stannite-type Cu2HgSiTe4, substitutional Pd impurity at the Si site, substituted fraction x = 1/4 by vdW-DF3-opt2 (remark: doubtful: it includes the strain energy of another functional's geometry) => substitution energy 0.45 eV
Ag4TeO4S (P213), Sn substituting for S, 1 in 4 by DFT-r2SCAN => substitution energy 3.95 eV
CaV2O5 (Pmmn), substitutional S impurity at the O site (next to 1 V), substituted fraction x = 1/20 by vdW-DF-cx (remark: not the ground state; doubtful: it includes the strain energy of another functional's geometry) => substitution energy 3.09 eV
anti-CdI2-type Ti2O (P-3m1), Nb substituting for Ti, 1 in 18 by PET-MAD-S 1.6 (machine-learned potential) => substitution energy 1.14 eV
Cd6S2Se3Te (Cm), Bi substituting for Se (site 2 of 3), 1 in 9 by DFT-PBEsol (remark: doubtful: it includes the strain energy of another functional's geometry) => substitution energy 2.52 eV
PbSe2 (I4/mcm), substitutional Sb impurity at the Se site, substituted fraction x = 1/16 by optB88-vdW (remark: doubtful: it includes the strain energy of another functional's geometry) => substitution energy 0.85 eV
Au2Ga2Sn (P6_3/mmc), substitutional Al impurity at the Ga site, substituted fraction x = 1/12 by DFT-PBEsol => substitution energy -0.28 eV
ScPtGa (Pnma), substitutional Ti impurity at the Sc site, substituted fraction x = 1/8 by DFT-r2SCAN => substitution energy 0.99 eV